Q: What does r²SCAN with spin–orbit coupling give for conduction electrons in double perovskite Cs2NaInF6?
A: The Seebeck coefficient S at T = 600 K and doping concentration 1e+18 cm⁻³ is -512 μV/K, the Seebeck coefficient S at T = 600 K and doping concentration 1e+19 cm⁻³ is -316 μV/K and the Seebeck coefficient S at T = 600 K and doping concentration 1e+20 cm⁻³ is -138 μV/K.

Task: estimate the PBEsol with spin–orbit coupling result for HfTe3 [P2_1/m].
Answer: room-temperature resistivity 38.0 uOhm cm